Simulation summary

Within r2SCAN+rVV10, B6P2AsSb3 (P3m1) (biaxially strained by -0.8% in the (10-10) plane) is found to have a strain energy of 2.077 meV/atom and an average in-plane stress (tensile positive) of -2.753 GPa.
Within HISS, Pd3Ge (Pm-3m) (at the lattice parameters of Pd3Sn) is found to have a calculated band gap Eg of 0.00 eV.
Ga5InAs6 (Pmm2) (at the lattice parameters of InGa5P6) was studied in B3PW91, where its calculated band gap Eg equals 2.13 eV.
Within DFT-LDA, MgZn3Se4 (P3m1) is found to have an electron effective mass of 0.10 m0.
Within DFT (PBEsol), HfSi2Ge3N8 (C2/m) is found to have a longitudinal sound velocity vl (polycrystalline) of 8.084 km/s, a S-wave velocity of the polycrystalline material of 4.798 km/s and a Debye temperature (elastic) of 734.5 K.
Within revPBE0, Au3Na2KSb2 (R-3m) is found to have a calculated band gap Eg of 1.41 eV.
Al3Ni5 (Cmmm) was studied in HSE12s, where its frequency of the lowest Γ-point optical mode (negative values denote imaginary frequencies) equals 122.9 cm-1.
Li2RbCsTe2 (P4mm) was studied in AM05 (remark: without LO-TO splitting), where its ω_max(Γ) equals 308 cm-1.
Within PET-OMat-S (machine-learned potential), Nb3NiMo4 (P4/mmm) is found to have a modulus of rigidity (Hill average) of 62.71 GPa, a Young's modulus (Voigt–Reuss–Hill average) of 171.2 GPa, a c11 of 315.9 GPa, a c12 of 168.3 GPa, a c13 of 148.7 GPa and a c33 of 337.2 GPa.
Co2RuNb (P4/mmm) was studied in HSE06 hybrid DFT (remark: without LO-TO splitting), where its ω_max(Γ) equals 254 cm-1.
Bi3PdZr2 (P-4m2) was studied in DFT (PBEsol), where its c33 equals 151.2 GPa, its c44 equals 19.52 GPa, its Poisson's ratio νH in the Hill approximation equals 0.362, its longitudinal sound velocity vl (polycrystalline) equals 3.558 km/s, its S-wave velocity of the polycrystalline material equals 1.657 km/s and its Debye temperature (elastic) equals 193.9 K.
MgScTiCSn (Pmmm) was studied in r2SCAN meta-GGA, where its ΔEf equals -0.57 eV atom⁻¹.
Ga2InScN4 (C2/m) was studied in HISS, where its calculated band gap Eg equals 3.61 eV.
Ge (P4_32_12) (biaxially strained by +1.5% in the (001) plane) was studied in HSE06 hybrid DFT, where its a-axis length equals 6.027 Å, its unit-cell parameter c equals 7.013 Å, its theoretical density equals 5.681 g/cm³, its average nearest-neighbor distance ⟨dNN⟩ equals 2.501 Å, its minimum distance from Ge to its nearest neighbors equals 2.501 Å and its maximum distance from Ge to its first-shell neighbors equals 2.524 Å. As measured, Ge (γ, tP12, P43212) has a density of 5880 kg/m³ (metastable, decompressed from high pressure). As measured, unstrained Ge (st12, P43212) has a = 5.93, c = 6.98 Å.
Cu4BaAs2 (Cmmm) ((100)-plane biaxial strain: +2.4%, cell clamped out of plane) was studied in DFT (PBEsol), where its frequency of the lowest Γ-point optical mode (negative values denote imaginary frequencies) equals 15.51 cm-1.
Within r2SCAN+SOC, ScPtPd2 (P4/mmm) (at 5 GPa) is found to have a D(E) averaged from about 0.2 eV below to about 0.2 eV above EF of 0.656 states/eV per atom and a mean Fermi speed of 3.886 10⁵ m/s.